First-principles data

1. K3Cr2P3S12 [P21/c]: r2SCAN+rVV10 max. atomic-sphere spin moment ms 2.72 μ_B, min E(other magnetic orders) − min E(altermagnetic orders) 0.0 meV per magnetic atom